GdBO3 (space group C2/c) | HSE06 hybrid DFT | theoretical minimum direct band gap 7.01 eV | theoretical band gap with SOC 6.83 eV
L12 FeNi<sub>3</sub> (space group Pm-3m, #221) | r2SCAN meta-GGA | site magnetic moment (max.) 3.19 μB | saturation magnetic polarisation J<sub>s</sub> 1.43 T | absolute value of the spin polarization at E<sub>F</sub> 58 % | E(lowest non-FM order) − E(FM) 101 meV per magnetic atom; vs expt.: ordered moment = 2.97 μB (Cu3Au type, for Fe, ordered, neutron diffraction), saturation magnetisation = 1.265 T (Cu3Au (L1_2) type, ordered, 298 K)
hexagonal LuGaO<sub>3</sub> (space group P6<sub>3</sub>cm, #185) | r²SCAN+rVV10 | rigidity modulus 87 GPa | modulus of elasticity in tension 227 GPa
rhombohedral Hf<sub>2</sub>NiGa<sub>3</sub> (space group R-3m, #166), (12-32) facet, non-spin-polarized | DFT (PBEsol) | WF 4.0 eV
rhombohedral SnAsTe<sub>3</sub> (space group R3m, #160) | linear response in PBEsol (remark: relaxed again to a c axis 7% shorter than its try's) | total EPC strength 0.70
orthorhombic WCoB (space group Pnma, #62) | r2SCAN meta-GGA | ΔH<sub>f</sub> -0.4 eV/atom
GaGeO3 (space group P-31m), gap: HSE06 | MPB, on r²SCAN with the gap of HSE06 | minimum wavelength for anomalous GVD in a waveguide 760 nm
LaMoO4 (space group C2/c) | HSE06, on the structure from r²SCAN+U | electronic contribution to the dielectric constant 4.63
orthorhombic Ho<sub>2</sub>AgO<sub>4</sub> (space group Cmce, #64) | r2SCAN meta-GGA | ΔH<sub>f</sub> -2.8 eV/atom
kesterite Ag2ZnGeS4 | the RPA on the bulk modulus (on r²SCAN's orbitals) | bulk modulus K calculated within the RPA 66 GPa
orthorhombic Nb<sub>5</sub>B<sub>6</sub> (space group Cmmm, #65) | r2SCAN meta-GGA | theoretical band gap E<sub>g</sub> 0.0 eV
rhombohedral zirconium monoboride (space group R-3m, #166) | DFT (PBEsol) | e-ph-limited resistivity at 300 K, minimised over current direction 11.88 μΩ·cm | electrical resistivity anisotropy ratio (max/min) 4.33 | Ziman resistivity ρ<sub>e</sub>-ph at T = 77 K 1.63 μΩ·cm | temperature coefficient of resistivity (TCR) due to electron-phonon scattering at 300 K 0.408 % per K | electron momentum relaxation time at 300 K (Drude model) 22.0 fs | plasma frequency (PBEsol) 3.73 eV
wolframite-type MgWO4 (space group P2/c), (010) surface | r²SCAN+U | surface energy γ 0.7 J/m^2
orthorhombic NbCuGe (space group Pnma, #62), (112) facet | r2SCAN meta-GGA | surface energy γ 1.7 J/m^2
monoclinic Sr<sub>5</sub>As<sub>2</sub>P<sub>6</sub> (space group C2/m, #12) | r²SCAN+rVV10 | ΔH<sub>f</sub> -1.0 eV/atom
orthorhombic Hf<sub>3</sub>PN (space group Cmcm, #63) | r2SCAN meta-GGA | volumetric mass density 12.56 g/cm³ | energy relative to competing phases -33 meV per atom | E<sub>coh</sub> per atom 6.92 eV/atom | electronic density of states at the Fermi level N(E<sub>F</sub>) 0.26 per eV per atom
orthorhombic NaYGeO<sub>4</sub> (space group Pnma, #62) | DD-r²SCANH with spin-orbit coupling | theoretical band gap E<sub>g</sub> 7.3 eV
SiS2 (space group P21/c) | Boltzmann equation in r²SCAN+rVV10 | fractional contribution of intermode tunnelling to κ<sub>ph</sub> at T = 300 K from the phonon Boltzmann equation in r2SCAN 8.64 % | κ<sub>ph</sub> anisotropy ratio (max/min, 300 K, r2SCAN-BTE) 3.39 | lattice thermal conductivity along the least conductive direction at 300 K (dispersion-corrected r2SCAN) 0.866 W/m·K | mean relative phonon linewidth at 300 K (dispersion-corrected r2SCAN) 1.3 % | r2SCAN BTE lattice thermal conductivity at 300 K, averaged over x, y and z 2.10 W/m·K
orthorhombic Ba<sub>2</sub>ThSe<sub>4</sub> (space group Pbam, #55), temperature: 300, mass of: Se, mass: 127.6 | Boltzmann equation in r²SCAN+rVV10, with Se's mass set to 127.6 | relative coherence contribution to the lattice thermal conductivity at 300 K (BTE, r2SCAN, one element's mass changed) 5.42 % | Γ<sub>4ph</sub>/Γ<sub>total</sub> of heat-carrying phonons at 300 K (r2SCAN, BTE, mass of one element changed) 9.0 % | mean free path above which phonons carry half of the heat at 300 K (Boltzmann transport equation, r²SCAN, altered mass for one element) 18.2 nm | BTE-calculated LTC along the a axis at 300 K using r2SCAN with one element assigned a different mass 1.97 W/m·K | b-axis lattice thermal conductivity at 300 K (BTE, r2SCAN) with the atomic mass of one element changed 1.50 W/m·K | c-axis lattice thermal conductivity at 300 K from the Boltzmann transport equation in r2SCAN with the atomic mass of one element altered 3.29 W/m·K
triclinic PbCuAsO<sub>4</sub> (space group P-1, #2) | r²SCANh | magnetization M 0.0 μ_B/atom
monoclinic TlMn<sub>2</sub>Se<sub>4</sub> (space group P2/m, #10) | r2SCAN meta-GGA (remark: without scattering by electrons or spins; metallic, and in good metals electrons carry most of the heat; the lattice part leaves out scattering by electrons, so may be too high) | lattice contribution to the thermal conductivity along a at 300 K (Boltzmann transport, r2SCAN functional) 1.08 W/m·K | b-axis κ<sub>l</sub> at T = 300 K obtained by solving the BTE with the r²SCAN functional 1.34 W/m·K | κ<sub>L</sub>,c(300 K) from DFT (r2SCAN) + phonon BTE 0.26 W/m·K | r2SCAN-BTE orientationally averaged lattice thermal conductivity at 300 K in the isotopically pure limit 0.90 W/m·K | maximum directional lattice thermal conductivity at 300 K from the Boltzmann transport equation with r2SCAN 1.34 W/m·K
MnWO4 (space group P2/c), temperature: 300 | Boltzmann equation in r²SCAN+U | mean fractional phonon linewidth ⟨Γ/ω⟩ at T = 300 K from r²SCAN+U 1.9 % | coherence fraction κ<sub>C</sub>/κ<sub>L</sub> at 300 K (r2SCAN+U, BTE) 5.43 %
orthorhombic Ru<sub>2</sub>Si (space group Pnma, #62), (001) facet | DFT-LDA | WF 4.9 eV
tetragonal Nb<sub>2</sub>Sn (space group I4/mmm, #139) | the Boltzmann equation for a metal (on r²SCAN's electron-phonon coupling, with PBEsol's spin-orbit correction) | conduction-electron mean free path at 300 K calculated with r2SCAN plus any correction for spin-orbit interaction 8.2 nm | ρ<sub>ph</sub>(300 K) from r2SCAN with any SOC correction 23.24 μΩ·cm | r2SCAN resistivity of a square wire of width 8 nm at 300 K, including any spin-orbit correction 33.7 μΩ·cm | Drude momentum relaxation time of electrons at 300 K in r2SCAN, with any spin-orbit coupling correction included 13.6 fs | electrical resistivity anisotropy ratio (max/min) 1.23 | e-ph-limited resistivity at 300 K, minimised over current direction 20.33 μΩ·cm
rhombohedral barium zirconium borate (space group R-3c, #167) | r²SCAN with the gap of HSE06, with independent particles | largest principal value of the long-wavelength refractive index n<sub>∞</sub> 1.80 | Wemple–DiDomenico oscillator energy 11.0 eV
V3Zn (space group Pm-3n) | r2SCAN meta-GGA | rigidity modulus 64 GPa | modulus of elasticity in tension 166 GPa
rhombohedral ZnInAsTe (space group R3m, #160), temperature: 300, mass of: Te, mass: 32.0 | Boltzmann equation in r²SCAN, with Te's mass set to 32 | κ<sub>l</sub>,avg (300 K, BTE, r2SCAN, mass of one element modified) 16.62 W/m·K | lattice thermal conductivity along the most conductive direction at 300 K (BTE, r2SCAN, atomic mass of one element changed) 17.28 W/m·K | lowest directional κ<sub>L</sub> at 300 K (r2SCAN, phonon BTE, mass of one element altered) 15.30 W/m·K | κ<sub>lat</sub> anisotropy ratio (max/min) at 300 K from the r2SCAN phonon BTE with mass substitution on a single element 1.13 | orientationally averaged lattice thermal conductivity κ<sub>l</sub> at 300 K with monoisotopic elements and mass substitution on one species (Peierls–Boltzmann equation, r2SCAN) 16.87 W/m·K | average phonon linewidth-to-frequency ratio at 300 K from the r2SCAN Boltzmann transport equation with the mass of one element modified 1.27 %
Zr6CuPb2 (space group P-62m) | Eliashberg theory (on r²SCAN's linear response, with PBEsol's spin-orbit correction) | λ⟨ω²⟩ (r2SCAN, with any SOC correction) 102 meV² | α²F-weighted log-average phonon energy from r2SCAN, including any correction for SOC 11.6 meV
tetragonal InMo<sub>4</sub>O<sub>6</sub> (space group P4/mbm, #127), (100) facet | r2SCAN meta-GGA | WF 5.3 eV
monoclinic Gd<sub>2</sub>W<sub>4</sub>O<sub>15</sub> (space group P2<sub>1</sub>/c, #14) | Boltzmann equation in r²SCAN+U (remark: without scattering by spins) | κ<sub>L</sub>,max/κ<sub>L</sub>,min at 300 K from the r²SCAN+U phonon BTE 1.45 | minimum over directions of the lattice thermal conductivity κ<sub>l</sub> at 300 K from Boltzmann transport using r2SCAN with a Hubbard U correction 0.81 W/m·K | directionally averaged κ<sub>L</sub> at 300 K (BTE, r2SCAN+U) 1.04 W/m·K | average lattice thermal conductivity at 300 K for a grain size of 20 nm (r2SCAN+U) 0.732 W/m·K
monoclinic Hg<sub>2</sub>Zn<sub>2</sub>TeSe<sub>3</sub> (space group C2, #5), (101) facet | r²SCAN+rVV10 | surface energy γ 0.4 J/m^2
trigonal Mg<sub>2</sub>Al<sub>2</sub>Se<sub>4</sub>S (space group P3m1, #156) | an optimally tuned hybrid (PBE-based, with a spin-orbit correction) | theoretical lowest direct band gap minus fundamental band gap from the optimally tuned hybrid 0.00 eV